[r²SCAN] Ca2Cu3Ge5 (space group Ibam, no. 72): ε2^inter(0.5 eV) = 66, ε2^inter(0.75 eV) = 39, ε2^inter(1 eV) = 32, ε2^inter(1.25 eV) = 19, ε2^inter(1.5 eV) = 18, ε2^inter(2 eV) = 19
[r²SCAN] Sr3Pt2Ge2 (space group Immm): ρλ along the worst axis = 52.4 ×10⁻¹⁶ Ω m²
[r2SCAN+U] miguelromeroite (Mn5(HAsO4)2(AsO4)2·4H2O): effective hole mass along a direction 17° from the a axis = 46 m_e
[r²SCAN] DyNiSi2 (space group Cmcm, no. 63): density of states at the Fermi energy = 0.34 per eV per atom